First-principles data

## Bi2Ge3Se6 [R3m, No. 160], holes
r2SCAN+SOC results
remark: The undoped crystal's own electrons and holes change the coefficient by 10 μV/K or more up to 10²⁰ per cm³ at 300 K, up to 10²¹ at 600 K and up to 10²¹ at 900 K, and the second set's often at heavier doping and lower temperature too. Those values, of which some even have their sign reversed, hang on the overlap, and on giving electrons and holes the same relaxation time. r2SCAN can close a real gap. HSE06 gives these bands no gap
Seebeck coefficient at 300 K (doping 1e+20 per cm³): -3 μV/K

## CoPtGe [P21/m, No. 11]
r2SCAN meta-GGA results
field gradient's asymmetry (Co): 0.25
field gradient Vzz (Pt): -16.6 ×10²¹ V/m²
field gradient's asymmetry (Pt): 0.04

## Hf2Co2In [Immm, No. 71]
r2SCAN meta-GGA results
Curie temperature: 142 K
spin wave stiffness: 453 meV Å²
exchange stiffness: 3.3 pJ/m

## ScFe2C2 [Fddd, No. 70]
r2SCAN+SOC results
orbital moments (spins along c, Fe): 0.005 μB